{"formula": "monoclinic HfO2", "case": "Zr–vacancy defect pair (ZrHf–VO), 4-coordinate O site, mean O–Hf bond length 2.20 Å, spin-only moments 0 μB (charge 0) and 1 μB (charge -1)", "xc": "r2SCAN", "remark": "from an extrapolated curve; such barriers missed their lab check, and real ones can be far lower", "Marcus capture barrier (electron capture at charge 0) [eV]": 0.06}
{"formula": "wurtzite GaN", "sg": "P63mc", "case": "vacancy of Ga, net spin 3 μB at charge 0 and 2 μB at charge -1", "xc": "HSE06", "remark": "the spin is unsure; the carrier changes its orbital on the way; such barriers missed their lab check, and real ones can be far lower", "Marcus capture barrier (electron capture at charge 0) [eV]": 0.79, "Marcus capture barrier (hole capture at charge -1) [eV]": 0.40}
{"formula": "diamond cubic Si", "sg": "Fd-3m", "case": "Ge on Si's site next to a vacancy of Si, net spin 1 μB at charge -1 and 0 μB at charge -2, in a metastable form at charge -1", "xc": "r2SCAN", "remark": "one vibration describes it poorly; one charge would lose its carrier to a band; other motions may carry the capture; the carrier moves to other atoms on the way, and a lower barrier may exist; such barriers missed their lab check, and real ones can be far lower", "Marcus capture barrier (hole capture at charge -2) [eV]": 0.32}
{"formula": "β-Si3N4", "sg": "P63/m", "case": "Si on N's site, on the N site with 3 Si neighbours at a mean 1.73 Å, net spin 0 μB at charge +1 and 1 μB at charge 0", "xc": "DD-r2SCAN", "remark": "one charge is never the lowest (negative U); other motions may carry the capture; such barriers missed their lab check, and real ones can be far lower", "Marcus capture barrier (hole capture at charge 0) [eV]": 1.31}
{"formula": "beta-Ga2O3", "sg": "C2/m", "case": "vacancy of Ga, on the Ga site with 4 O neighbours at a mean 1.84 Å, net spin 1 μB at charge -2 and 0 μB at charge -3, in a metastable form at charge -2", "xc": "HISS", "remark": "one charge is never the lowest (negative U); the carrier changes its orbital on the way; the host also self-traps holes; such barriers missed their lab check, and real ones can be far lower", "Marcus capture barrier (hole capture at charge -3) [eV]": 0.15}
{"formula": "alpha-quartz SiO2", "sg": "P3221", "case": "Be on Si's site, net spin 0 μB at charge 0 and 1 μB at charge -1", "xc": "HISS", "remark": "the spin is unsure; a lower electronic state was found; one vibration describes it poorly; such barriers missed their lab check, and real ones can be far lower", "Marcus capture barrier (electron capture at charge 0) [eV]": 0.18, "classical capture barrier from the configuration-coordinate curves (hole capture at charge -1) [eV]": 0.01, "Marcus capture barrier (hole capture at charge -1) [eV]": 0.09}